Within GGA-PBEsol, half-Heusler LiAlGe (remark: doubtful: the gap is so narrow that the bands may be crossed or inverted) is found to have a theoretical smallest direct gap of 1.422 eV.
Within PBE0, monoclinic NbS2Cl2 (space group C2/m) is found to have a theoretical smallest direct gap of 3.150 eV.
monoclinic SOBr2 (space group P2_1/m) was studied in HSE06+D3(BJ), where its theoretical smallest direct gap equals 3.758 eV, its Voigt–Reuss–Hill shear modulus equals 4.92 GPa, its E_Hill equals 12.21 GPa and its Voigt-Reuss-Hill Poisson ratio ν_VRH equals 0.241.
orthorhombic CsK2Br3 (space group Immm) (pressurized to 2 GPa) was studied in GW (G0W0 from HSE06), where its theoretical smallest direct gap equals 7.348 eV.
tetragonal Sr2ScTaO6 (space group I4/m) was studied in BEEF-vdW, where its theoretical smallest direct gap equals 3.491 eV.
tetragonal CdBeSe2 (space group I-42d) (at the lattice parameters of MgBeSe2) was studied in HSE, where its theoretical smallest direct gap equals 2.990 eV.
Within HSEsol+SOC, monoclinic KTiO3 (space group C2/m) is found to have a theoretical smallest direct gap of 3.610 eV.
Within GGA-PBEsol, trigonal Cs2SnH6 (space group P-3m1) is found to have a theoretical smallest direct gap of 1.438 eV.
Within GW (G0W0 from HSE06), trigonal MgO (space group P3m1) (at the lattice parameters of ZnO) is found to have a theoretical smallest direct gap of 6.795 eV. Experiment gives unstrained MgO (magnesia, Fm-3m) a band gap of 7.8 eV.
monoclinic ZnMoO4 (space group P2_1/c) ((001)-plane biaxial strain: -0.5%) was studied in HSE, where its theoretical smallest direct gap equals 5.788 eV. Experimentally, unstrained ZnMoO4 (wolframite, P2/c) has a band gap of 3.22 eV.
Within revM06, rhombohedral TeSe2 (space group R-3m) ((0001)-plane biaxial strain: +1%) (remark: doubtful) is found to have a theoretical smallest direct gap of 1.326 eV.
Within PBE0, tetragonal Mg2Hg2ZnS5 (space group I-4m2) is found to have a theoretical smallest direct gap of 2.765 eV.